{"formula": "a-InGaZnO (In:Ga:Zn = 5:1:6)", "case": "In atom (with a share of the trapped electrons; neighbours O at 2.10, 2.10 and 2.13 Å; nearest metal In at 2.86 Å; 1.85 Å from the defect) at an O vacancy (charge 0; the missing O was bonded to 2 In and 2 Zn; nearest metals Zn at 1.7 Å, In at 1.8 Å, In at 2.0 Å, Zn at 2.4 Å and Zn at 3.1 Å)", "xc": "r²SCAN", "remark": "a learned potential made the glass", "gain of s electrons in the atom's sphere (relative to the same atom without the defect)": 0.07}
{"formula": "a-InGaZnO (In:Ga:Zn = 1:3:2)", "case": "metal with a share of the trapped electrons at interstitial H (charge -1; with two electrons trapped on metals)", "xc": "LAK ΔSCF on r2SCAN geometries", "remark": "not checked against measurements; a learned potential made the glass; without the cell's charged background, about 0.2 eV higher per unit of positive charge; some sites may ionize in a larger cell; some sites include a lasting rearrangement of the glass; most sites are probably less stable than at charge +1", "core-level In 3d binding-energy shift (relative to its element's mean in the defect-free film, mean over 14 sites where that is In) [eV]": -0.52, "core-level In 3d binding-energy shift (relative to its element's mean in the defect-free film, lowest of 14 sites where that is In) [eV]": -0.87, "core-level In 3d binding-energy shift (relative to its element's mean in the defect-free film, highest of 14 sites where that is In) [eV]": -0.21, "core-level In 3d binding-energy shift (relative to its element's mean in the defect-free film, mean over the 5 sites where it's bonded to 3 O) [eV]": -0.62, "core-level In 3d binding-energy shift (relative to its element's mean in the defect-free film, mean over the 6 sites where it's bonded to 4 O) [eV]": -0.41}
{"formula": "HfO₂ (amorphous, bare surface)", "case": "HfCl4 adsorbed, 10 Pa gas pressure, 1.19 nm² cell", "xc": "transition-state theory on r2SCAN+rVV10", "remark": "one patch of a glass that a learned potential made; the adsorbed molecule has a nearly broken bond", "log10 of the equilibrium fractional coverage by the intact molecule, ignoring reactions (250 °C)": 0.0}
{"formula": "bare Cu(111) slab", "case": "reaction RuO4 → RuO3* + O* at a full inhibitor layer of ethanethiol (bound by EtSH → C2H5S* + ½ H2; 6.1 per nm²), less one molecule per cell,, 10 Pa gas pressure, 1.48 nm² cell", "xc": "transition-state theory on r2SCAN+rVV10", "remark": "not checked against measurements; from a constrained structure, not a true saddle; the product can fall back, so it assumes a further step that takes 1 s; with estimated vibrations", "log10 of the net rate per site in s⁻¹, ignoring competing reactions (150 °C)": -6.0, "log10 of the net rate per site in s⁻¹, ignoring competing reactions (250 °C)": -4.7, "log10 of the net rate per site in s⁻¹, ignoring competing reactions (350 °C)": -3.8}
{"formula": "reaction Mo(C6H6)2* + O* → Mo(cyclo[CCHCHCHCHCH])(C6H6)* + OH* on Mo(110) precovered with 4.6 O per nm²", "case": "A = 1.75 nm²", "xc": "r2SCAN+rVV10//rev-vdW-DF2", "remark": "the same calculation in rev-vdW-DF2 missed its lab check on clean surfaces' barriers", "activation barrier from the separately adsorbed reactants [eV]": 1.63}
{"formula": "single gas-phase pair of neutral V and Ge atoms", "case": "lowest state found, E(AB) − E(A) − E(B)", "xc": "scalar-relativistic CCSD(T)", "remark": "not checked against measurements", "interaction energy (0.6 Å apart) [eV]": 668.2, "interaction energy (0.7 Å apart) [eV]": 397.4, "interaction energy (0.8 Å apart) [eV]": 250.3, "interaction energy (0.9 Å apart) [eV]": 159.6, "interaction energy (1 Å apart) [eV]": 101.7, "interaction energy (1.1 Å apart) [eV]": 64.04}
{"formula": "unsupported ultrathin film of alpha-phase Ga₂O₃ (corundum, R3̄c) consisting of 8 cation layers parallel to (011̄2)", "case": "Miller indices referred to a 5.0 × 5.0 × 13.4 Å cell, 1 H₂O adsorbed per 27 Å² surface cell on each side", "xc": "one-shot HSE06 on r2SCAN+rVV10 orbitals and geometries", "remark": "not checked against measurements; sensitive to the arrangement of H; the k-mesh can miss a band edge", "electron affinity (from the bulk band edge, mean of both faces) [eV]": 3.26}
{"formula": "non-crystalline SiO₂ with 4.1 surface OH groups per square nanometer", "case": "reaction O-H* + Hf(NMe2)4 → O-Hf(NMe2)3* + HNMe2 (Hf(NMe2)4 = tetrakis(dimethylamido)hafnium) at a full inhibitor layer of benzotriazole (bound by benzotriazole + OH* → C6H4N3* + H2O; 2.1 per nm²), less one molecule per cell,, 10 Pa gas pressure, 1.45 nm² cell", "xc": "transition-state theory on r2SCAN+rVV10", "remark": "not checked against measurements; one patch of a glass that a learned potential made; the reference layer relaxed to a lower form; the slab has a lower form; with estimated vibrations", "log10 of the prefactor of the reaction from the adsorbed state in s⁻¹ (250 °C)": 13.1, "log10 of the rate constant of the reaction from the adsorbed state in s⁻¹ (250 °C)": 9.1}
{"formula": "ordered Hf₀.₅Zr₀.₅O₂", "sg": "Pc", "case": "substitutional gallium impurity at the hafnium site paired with a substitutional nitrogen impurity at the oxygen site, polar orthorhombic phase, alternating Hf/Zr (001) layers, charge state -2, O site coordinated by 2 Hf (2.12–2.24 Å) and 2 Zr (2.15–2.26 Å)", "xc": "r²SCAN", "remark": "such values missed their lab check, which had only other elements; the frozen core may make Hf's shifts 10 to 20% too large", "initial-state Hf 4f binding-energy shift from the perfect crystal (one atom 2.8 Å from the defect's centre) [eV]": -0.67}
{"formula": "decomposition of adsorbed cyclo[CH(O)CH₂CH₂CHCHCH] to adsorbed 1,3-cyclohexadiene and adsorbed O on Rh(111)", "case": "chd: 1,3-cyclohexadiene", "xc": "harmonic transition-state theory on rev-vdW-DF2", "remark": "this method missed its lab check on barriers", "log10 of the forward rate constant in s⁻¹ (200 °C)": 6.5, "log10 of the forward rate constant in s⁻¹ (300 °C)": 7.7, "log10 of the forward rate constant in s⁻¹ (400 °C)": 8.6, "log10 of the backward rate constant in s⁻¹ (300 °C, per site at unit coverages)": 2.9}
{"formula": "Hf₀.₅Zr₀.₅O₂ in the monoclinic P21/c phase with cation-site fractions of 6.25% La and 3.12% Ti and a compensating O-site vacancy fraction of 1.56%", "case": "relaxed lattice parameters and positions (zero stress), one Zr₁₅Hf₁₄La₂TiO₆₃ SQS, no configurational averaging", "xc": "GGA-PBEsol", "mean static permittivity (at fixed strain)": 20.5, "lowest principal static permittivity (at fixed strain)": 17.4, "middle principal static permittivity (at fixed strain)": 21.0, "highest principal static permittivity (at fixed strain)": 23.1}
{"formula": "complex formed between In(CH₃)₃ and CH₃ prior to the gas-phase abstraction yielding In(CH₂)(CH₃)₂ and CH₄", "case": "doublet spin state", "xc": "PW6B95-D3(BJ)//ωB97X-D3(BJ)", "remark": "not checked against measurements", "enthalpy at 298 K relative to the separated reactants [kJ/mol]": -18.3}
{"formula": "amorphous InGaZnO4 of low density (5.24 g/cm³)", "case": "O atom (bonded to 1 Ga and 3 Zn at 1.88 to 2.04 Å), defect-free, quenched sample 1", "xc": "HSE06 on r2SCAN geometries", "remark": "such values missed their lab check; a learned potential made the glass; the sign means little, as η is near 1", "quadrupole coupling C_Q of ¹⁷O [MHz]": 1.95}
{"formula": "SrPtIn", "sg": "Pnma", "case": "relaxed using the r2SCAN functional, b the shortest axis and c the longest", "xc": "HSE", "product ρλ of resistivity and mean free path (constant mean free path, along a) [×10⁻¹⁶ Ω m²]": 22.5, "product ρλ of resistivity and mean free path (constant mean free path, along b) [×10⁻¹⁶ Ω m²]": 12.4, "product ρλ of resistivity and mean free path (constant mean free path, along c) [×10⁻¹⁶ Ω m²]": 29.0, "product ρλ of resistivity and mean free path (constant mean free path, from the conductivity's mean over directions) [×10⁻¹⁶ Ω m²]": 18.8}
{"formula": "amorphous Si₂N₂O surface model with NH₂, OH and NH groups at respective areal densities of 1.7, 3.4 and 3.4 nm⁻²", "case": "HfCl4 adsorbed, 10 Pa gas pressure, 1.18 nm² cell", "xc": "transition-state theory on r2SCAN+rVV10", "remark": "not checked against measurements; includes a surface proton's move; one patch of a glass that a learned potential made; the slab has a lower form", "log10 of the equilibrium fractional coverage by the intact molecule, ignoring reactions (250 °C)": 0.0}
{"formula": "gaseous NbH⁻", "case": "quartet, anion of: niobium monohydride", "xc": "B2GP-PLYP-D3(BJ)//ωB97X-D3(BJ)", "remark": "a ground state's spin is unsure; spin-contaminated", "electronic energy of the sextet relative to the quartet [eV]": 0.15}
{"formula": "a-InGaZnO (In:Ga:Zn = 4:1:1)", "case": "O atom (bonded to 2 In and 1 Ga; 3.99 Å from the defect) at interstitial H (charge +1; as a hydroxyl; nearest metals In at 2.6 Å, In at 2.6 Å, In at 2.7 Å, In at 3.2 Å and In at 3.5 Å)", "xc": "r²SCAN", "remark": "not checked against measurements; a learned potential made the glass; the structure isn't a minimum in HSE06; without the cell's charged background, about 0.2 eV higher per unit of positive charge; with the core hole its sign may differ", "initial-state O 1s binding-energy shift (relative to its element's mean in the defect-free film) [eV]": 0.18, "initial-state O 1s binding-energy shift (relative to the same atom without the defect) [eV]": -0.24}
{"formula": "the aqueous half-reaction [IrCl(H2O)5]³⁺ + e⁻ ⇌ [IrCl(H2O)5]²⁺", "xc": "ωB97M-V/SMD//B3LYP-D4 with 12 explicit outer waters", "remark": "the method's mean absolute error on like measurements is 0.19 V", "standard reduction potential vs SHE [V]": 2.07}
{"formula": "SiCl_ads + H_ads → HCl_ads + Si_ads on nickel-terminated δ-Ni₂Si(100) (lattice constants b < a < c)", "xc": "RPBE//rev-vdW-DF2", "remark": "not checked against measurements; the surface itself rearranges", "reaction energy (each species adsorbed separately) [eV]": 0.97}
{"formula": "first transition state in the aqueous cleavage of the Si-Si bond of Si(OH)3-SiH3 (a cluster model of silicon) by two HF", "case": "3 further explicit waters, etchant at 1 mol/L, its parts already together, associative path; at this point: Si-F forms", "xc": "B3LYP-D4/C-PCM", "Si-Si distance (bond to the leaving group) [Å]": 2.333, "magnitude of the imaginary frequency [cm-1]": 129, "Si-F distance (forming bond) [Å]": 2.204, "angle between the forming bond and the bond to the leaving group [degrees]": 78}
{"formula": "cation-codoped polar orthorhombic Hf₀.₅Zr₀.₅O₂ containing Gd (12.5% of cation sites) and Nb (12.5% of cation sites)", "case": "fully relaxed, one Hf₁₂Zr₁₂Gd₄Nb₄O₆₄ SQS, lowest unconstrained polarization switching pathway found for 32 f.u.", "xc": "r²SCAN", "remark": "not checked against measurements", "switching barrier [meV per formula unit]": 9.9}
{"formula": "gaseous GaMe(OMe)2⁺", "case": "doublet, rearranged, cation of: dimethoxo(methyl)gallium", "xc": "ωB97X-D3(BJ)", "Hirshfeld charge on the Ga atom [e]": 0.76, "Hirshfeld spin population on the Ga atom": 0.03}
{"formula": "Al", "sg": "Fm3̄m", "case": "H_i-O_i defect pair, supercell of 108 sites, pair distance 2.64 Å, 1 shared host neighbour, H with 4 and O with 4 neighbouring Al", "xc": "r²SCAN", "change in the relaxation volume on pairing [Å³]": 0.1, "largest displacement of a host atom [Å]": 0.25, "Bader charge of H [e]": -1.13, "shortest H-Al distance [Å]": 1.80, "Bader charge of O [e]": -1.85, "shortest O-Al distance [Å]": 1.86}
{"formula": "intermediate of the gas-phase protolysis Ru(dmpd)2 + HCl → Ru(dmpd)Cl + Hdmpd", "case": "singlet, whose only reacting bonds are the old Ru-C and the new H-C; Hdmpd: 2,4-dimethyl-1,3-pentadiene, dmpd: 2,4-dimethylpentadienyl", "xc": "ωB97X-D3(BJ)", "Ru-C distance (bond that the reaction breaks) [Å]": 2.14, "Ru-C Mayer bond order (bond that the reaction breaks)": 2.33, "H-Cl distance (bond that the reaction breaks) [Å]": 2.17, "H-Cl Mayer bond order (bond that the reaction breaks)": 0.22, "Ru-Cl distance (bond that the reaction forms) [Å]": 3.62, "Ru-Cl Mayer bond order (bond that the reaction forms)": 0.11}
{"formula": "homonuclear pair of neutral lanthanum atoms in isolation", "case": "lowest state found, V(r)/(Z_1Z_2e²/4πε_0r)", "xc": "scalar-relativistic r2SCAN", "remark": "not checked against measurements; r2SCAN's free La atom has a configuration that isn't the lowest in CCSD(T)", "screening function (2 Å apart)": 0.000190, "screening function (2.2 Å apart)": 2.92e-06, "screening function (2.4 Å apart)": -9.16e-05, "screening function (2.6 Å apart)": -0.000129}
{"formula": "baddeleyite (ZrO₂)", "case": "substitutional carbon impurity at the oxygen site paired with an oxygen vacancy defect, charge +1, spin 1/2, on the O site with 4 Zr at a mean 2.21 Å and the O site with 3 Zr at a mean 2.09 Å, about C1 symmetry, nucleus: O with 4 Zr at 2.16 to 2.27 Å, 2.62 Å from the atom with the most spin", "xc": "HSE", "remark": "this charge is never the stable one", "principal ¹⁷O hyperfine value (smallest in size) [MHz]": -13.4, "principal ¹⁷O hyperfine value (middle in size) [MHz]": -13.6, "principal ¹⁷O hyperfine value (largest in size) [MHz]": -39.9, "core-polarization part of the isotropic ¹⁷O hyperfine coupling [MHz]": 6.88}
{"formula": "one Mo-for-Si substitution 4.5 Å deep in CoSi₂(111) with Si termination", "xc": "rev-vdW-DF2", "remark": "this method missed its lab check on pure metals; the thin clean slab is slightly more stable with its upper planes slid", "substitution energy (Mo taken from solid Mo, Si returned to solid Si) [eV]": 0.54, "segregation energy (from the like site 6.1 Å deep, negative if this site is favored) [eV]": 0.02}
{"formula": "the gas-phase dissociative electron attachment e⁻ + InF2Br → InFBr + F⁻", "xc": "PBE0-D3(BJ)//ωB97X-D3(BJ)", "remark": "not checked against measurements", "thermochemical threshold energy at 0 K [eV]": 1.02}
{"formula": "w-AlN:Sc with Sc at 41.7% of cation sites", "case": "(0001) thin film under 0% biaxial strain, one quasirandom Al₂₈Sc₂₀N₄₈ supercell, monodomain state", "xc": "r²SCAN", "remark": "not checked against measurements; functionals disagree widely", "piezoelectric constant e33 [C/m²]": 2.70}
{"formula": "fluorinated wurtzite ZnO(10-10), with 11.9 F per nm²", "case": "ligand transfer F* + HCOOH → HCOO* + HF, which hands HCOO to a top Zn atom (originally bonded to 4 F and 1 O), 1.34 nm² cell", "xc": "r2SCAN+rVV10", "remark": "this method missed its lab check on barriers; a lower path may exist; the surface is metastable, as it has a lower form", "activation barrier (from the adsorbed state) [eV]": 0.52, "transition-state energy (relative to the separated reactants) [eV]": -0.67, "reverse barrier (from the adsorbed products) [eV]": 0.08, "overall barrier (largest rise from any state to a later one, desorption included) [eV]": 0.98}
{"formula": "Al_In defect near the interface between amorphous Al₂O₃ and the amorphous In₃GaZn₂O₈ beneath it", "case": "0.1 angstroms inside the Al₂O₃ (amorphous) from interface 1", "xc": "HSE", "remark": "one site in one model; a metastable level; the glass itself may hold the carrier; this method missed its lab check", "transition level above valence band of amorphous In3GaZn2O8 (+2/+1) [eV]": 1.26, "transition level above valence band of amorphous In3GaZn2O8 (+1/0) [eV]": 0.78}
{"formula": "diamond cubic Si", "case": "sulfur substitutional paired with a chlorine interstitial, charge 0, spin 1/2, about Cs symmetry, nucleus: Si with 4 Si at 2.35 to 2.36 Å, 3.4 Å from the atom with the most spin", "xc": "HSE", "net spin on the atom (in its Voronoi cell) [electrons]": 0.026, "net s spin on the atom (in its PAW sphere) [electrons]": 0.004, "net d spin on the atom (in its PAW sphere) [electrons]": 0.003}